DFT results

crystal, space group, experiment, functional, elastic shear modulus [GPa], E [GPa], Poisson's ratio σ, density ρ [g cm⁻³], bulk modulus (K) [GPa], universal anisotropic index
FeSiB, C2/m, -, r²SCAN, 156, 376, 0.21, 5.25, 210, 0.66
Fe6CoPt, No. 123, -, r²SCAN, 93.8, 243, 0.30, 10, 199, 0.48
NaErSe2, No. 166, -, r²SCAN, 29.5, 72.3, 0.22, 5.78, 42.7, 0.41
C15 NpIr2, -, -, r²SCAN, 91.2, 239, 0.31, 19, 211, 0.24
Nb3Ir4Zn, No. 123, -, r²SCAN, 98.8, 263, 0.33, 15.1, 257, 0.34
Sc4Rh7Si6, No. 229, -, r²SCAN, 100, 252, 0.26, 6.93, 173, 0.03
Sc2Rh2Ga, No. 71, -, r²SCAN, 37.8, 104, 0.37, 6.96, 132, 2.1
AgNTe2, No. 65, -, r2SCAN+rVV10, 6.1, 15.8, 0.29, 5.15, 8.3, 12
Mn2Au5, No. 12, -, r²SCAN, 38.8, 106, 0.37, 15.4, 137, 1.2
Bi3ScSe6, No. 11, -, r2SCAN+rVV10, 10.7, 29.5, 0.38, 6.95, 39.1, 4.1
Y2MgRh, P4/mmm, -, r²SCAN, 22.7, 60.2, 0.33, 5.27, 53.5, 1.4
orthorhombic HoFeO3, -, density = 7.96 g/cm³ (orthorhombic perovskite), r2SCAN+U, 92.6, 240, 0.30, 8.01, 197, 0.13
Sr6Zn5Al, Cmmm, -, r²SCAN, 19.2, 47.0, 0.22, 4.10, 28.3, 0.39
CrSbSe3, No. 11, -, r2SCAN+rVV10, 18.7, 47.7, 0.28, 5.63, 31.9, 2.3
Sc2RhPt9, P4/mmm, -, r²SCAN, 91.3, 242, 0.32, 17.4, 229, 0.30
La2PtCuGe2, No. 187, -, r²SCAN, 40.1, 105, 0.31, 8.31, 89.4, 0.12
AgIrF5, No. 15, -, r²SCAN, 13.4, 35.1, 0.31, 5.97, 27.6, 1.7
LaMgRu, No. 64, -, r²SCAN, 23.6, 61.7, 0.31, 6.07, 51.0, 2.0
Y4Zn2GaAl, No. 166, -, r²SCAN, 43.8, 108, 0.24, 5.29, 68.1, 0.81
ScZr2Cu, No. 139, -, r²SCAN, 44.2, 114, 0.29, 5.98, 92.0, 0.64
CaRuSi, No. 129, -, r²SCAN, 48.0, 118, 0.23, 4.68, 63.2, 1.5
ordered CuGa1.5Al0.5, No. 115, -, r²SCAN, 42.5, 111, 0.31, 6.40, 97.2, 0.51
Pd2AuZn, No. 123, -, r²SCAN, 45.9, 126, 0.37, 13.1, 163, 2.4
Co5CuGa4, P4/mmm, -, r²SCAN, 79.3, 206, 0.30, 9.02, 173, 1.4
Ag2Cr3TaS8, No. 17, -, r²SCAN, 26.3, 71.2, 0.35, 4.97, 81.3, 0.37
Nb2RuB2, P4/mnc, -, r²SCAN, 161, 406, 0.26, 8.64, 283, 0.16
Ba2InSbO, No. 11, -, r2SCAN+rVV10, 18.4, 47.1, 0.28, 5.49, 34.9, 1.4
AgTaF6, No. 132, -, r²SCAN, 4.1, 11.8, 0.45, 5.69, 40.4, 9.3
Mn3Pd4Sn, No. 139, -, r²SCAN, 53.9, 143, 0.33, 9.46, 137, 1.5
Ti2AlSb3, P-4m2, -, r²SCAN, 72.5, 175, 0.20, 6.64, 98.3, 0.19
Ba5Mg4In, No. 123, -, r²SCAN, 11.5, 28.5, 0.24, 3.62, 18.0, 2.0
Ca3Cu8Ag, No. 160, -, r²SCAN, 25.5, 69.2, 0.36, 6.37, 81.9, 0.04